DFT results

At the DFT (PBE) level, TiFe6Ge6 (P6/mmm) shows a formation energy from the elements of -0.22 eV/atom.

According to DFT (PBEsol), Sr2HfTiO6 (I4/m) (biaxial ε_∥ = +3%, (110) plane) has an E_strained − E_unstrained of 25.07 meV per atom and a mean biaxial stress (tension positive) of 10.22 GPa.

At the DFT (LDA) level, ordered Hg0.5Cd0.5Te (R-3m) shows a density of electronic states g(E) within roughly 0.2 eV on either side of the Fermi level of 0.523 states/eV per atom and an average band velocity magnitude at E_F of 6.875 10⁵ m/s.

At the DFT (r2SCAN) level, MnNi3 (P4/mmm) (remark: not the ground state) shows a density of electronic states g(E) within roughly 0.2 eV on either side of the Fermi level of 0.917 states/eV per atom, an average band velocity magnitude at E_F of 3.072 10⁵ m/s, a spin polarisation in the vicinity of the Fermi level of -66.62 % and a maximum local spin moment of 3.506 μB. Measurements on MnNi3 (Pm-3m) find an ordered moment of 3.2 μB (for Mn, ordered alloy).

According to DFT (PBEsol), CuPd5P2As2 (Fmm2) (biaxial ε_∥ = -2.4%, (010) plane) has a cell length a of 7.499 angstrom, a b of 8.473 angstrom, a c-axis lattice parameter of 10.73 angstrom, a density ρ of 7.867 g/cm³, a mean nearest-neighbour (NN) spacing of 2.347 angstrom and a smallest first-neighbour distance of copper of 2.325 angstrom.

According to DFT (PBEsol), ordered Ga0.5Al0.5P (R3m) (biaxial ε_∥ = +1.5%, (0001) plane) has a cell length a of 3.915 angstrom, a c-axis lattice parameter of 18.75 angstrom, a density ρ of 3.175 g/cm³, a mean nearest-neighbour (NN) spacing of 2.366 angstrom, a smallest first-neighbour distance of gallium of 2.364 angstrom and a first-shell Ga bond distance (max.) of 2.386 angstrom.

According to PBE+U, Rb2Ni2O3F2 (C2/m) has a magnetization M of 0.00 μ_B/atom.

According to DFT (PBE), Sm3Co6Zn2 (Im-3m) has an average volume per atom of 16.5 Å³ per atom.

According to DFT (r2SCAN), Nb3Ta3PtAl (R3) (+2.25% biaxial strain in the (0001) plane) has a density of electronic states g(E) within roughly 0.2 eV on either side of the Fermi level of 1.198 states/eV per atom, an E_strained − E_unstrained of 15.36 meV per atom and a mean biaxial stress (tension positive) of 6.297 GPa.

At the DFT (PBEsol) level, VCoSi (F-43m) (biaxial ε_∥ = -2%, (001) plane) (remark: without LO-TO splitting) shows a highest phonon wavenumber at q = 0 (without LO–TO splitting) of 396 cm-1.

At the DFT (PBEsol) level, Fe5Co2Pt2Ni (P4/mmm) (+1% strain applied along the [110] axis) shows a magnetization M of 1.83 μ_B/atom.

At the DFT (PBE) level, LaTaSe4 (Cmc21) (at 0.5 GPa) shows an average volume per atom of 26.5 Å³ per atom.

According to MACE-MPA-0 (machine-learned potential), Fe3GaO6 (R3) (+1% biaxial strain in (0001), no Poisson relaxation) has an E_strained − E_unstrained of 2.527 meV per atom and a mean biaxial stress (tension positive) of 3.832 GPa.

According to PET-OMAD-S (machine-learned potential), alpha-CdSO4 has a lowest zone-center optical phonon frequency (negative if imaginary) of 64.17 cm-1.

At the HSE06@PBE level, a two-dimensional (2D) nanosheet of SnCdSe2 (remark: doubtful) shows an ionisation energy of 5.87 eV.

At the SevenNet-0 (machine-learned potential) level, Co3Cu (P-6m2) shows an elastic tensor component C44 of 21.08 GPa, a ν_H of 0.368, a v_L (polycrystal) of 5.136 km s⁻¹, a transverse acoustic velocity v_T in polycrystalline form of 2.345 km s⁻¹ and a Debye temperature (elastic) of 353.0 K.

At the LDA (VWN) level, IrNi3Ge2Si2 (Pm) shows a density of electronic states g(E) within roughly 0.2 eV on either side of the Fermi level of 0.286 states/eV per atom.

At the MACE-MPA-0 (machine-learned potential) level, Ba3GeS4 (Pm-3m) shows a lowest zone-center optical phonon frequency (negative if imaginary) of -203.4 cm-1.

At the DFT (PBE) level, Ir2PtNiSi4 (Pm) shows a density of electronic states g(E) within roughly 0.2 eV on either side of the Fermi level of 0.192 states/eV per atom.

At the MACE-MPA-0 (machine-learned potential) level, LaLuN2 (P4/mmm) shows a lowest zone-center optical phonon frequency (negative if imaginary) of -201.5 cm-1.

According to DFT (r2SCAN), FeNiO2 (P3m1) (remark: doubtful: it includes the strain energy of another functional's geometry) has a formation energy from the elements of -1.17 eV/atom.

According to rSCAN, Fe3TeO6 (R3) has a magnetization M of 0.45 μ_B/atom.

At the PBE+D3(BJ) level, natrite (Na2CO3) (biaxial ε_∥ = +3%, (010) plane) shows an electron effective mass m* of 0.62 m₀.

At the rev-vdW-DF2 level, ordered GeS0.5Se0.5 (Pmn21) (biaxial ε_∥ = +2.4%, (010) plane) shows an average volume per atom of 23.0 Å³ per atom.